Computed values

crystal  symmetry  case  theory  cleavage energy E_cl [J m⁻²]
InGa3Se4  #8  two-dimensional structure, 2-layer slab  HSE06+D3  0.19